DFT results

Sn:HfO₂, tetragonal P42/nmc, 6.25% cation-site substitution with 3.12% O-site vacancies that are not charge-compensated, stress-free, Hf₃₀Sn₂O₆₂ SQS supercell, one configuration; DFT-LDA (remark: the same calculation in r2SCAN+rVV10 missed its lab check; the tetragonal cell is distorted, and is tetragonal only on average; the cell is held, and may deform if free); mean static permittivity (at fixed strain) 42.4; lowest principal static permittivity (at fixed strain) 22.6; middle principal static permittivity (at fixed strain) 48.8; highest principal static permittivity (at fixed strain) 55.8
tetragonal P42/nmc HfO₂ with Ba substituting 6.25% of the cation sites and charge-compensating vacancies on 3.12% of the O sites, stress-free, Hf₃₀Ba₂O₆₂ SQS supercell, one configuration; r2SCAN+rVV10 (remark: this method missed its lab check; the tetragonal cell is distorted, and is tetragonal only on average); mean static permittivity (at fixed strain) 26.6; lowest principal static permittivity (at fixed strain) 22.5; middle principal static permittivity (at fixed strain) 26.7; highest principal static permittivity (at fixed strain) 30.6
P21/c-phase ZrO₂ with an uncompensated oxygen-vacancy concentration of 1.56% of oxygen sites, lattice-matched to the (111) plane of the polar phase at 0% biaxial strain, in its own lowest-energy orientation, Zr₃₂O₆₃ supercell; DFT (r2SCAN) (remark: not checked against measurements; the monoclinic phase is strongly distorted); mean static permittivity (at fixed strain) 26.4; static permittivity normal to the film (at fixed strain, with its long axis at about 55° to the film's normal, its twofold axis at about 55° to the film's normal and the normal within its acute angle) 22.5; mean optical permittivity 5.03; lowest principal static permittivity (at fixed strain) 17.2; middle principal static permittivity (at fixed strain) 24.8; highest principal static permittivity (at fixed strain) 37.1
monoclinic (P21/c) Hf0.5Zr0.5O2 with La on 6.25% of the cation sites and compensating vacancies on 1.56% of the O sites, clamped to the polar phase's (111) plane at +2% biaxial strain, in its own lowest orientation, one quasi-random Hf15Zr15La2O63 cell; DFT (PBEsol) (remark: not checked against measurements); mean static permittivity (at fixed strain) 21.3; static permittivity normal to the film (at fixed strain, with its long axis at about 55° to the film's normal, its twofold axis at about 55° to the film's normal and the normal within its obtuse angle) 21.8; mean optical permittivity 5.26; lowest principal static permittivity (at fixed strain) 18.1; middle principal static permittivity (at fixed strain) 22.3; highest principal static permittivity (at fixed strain) 23.6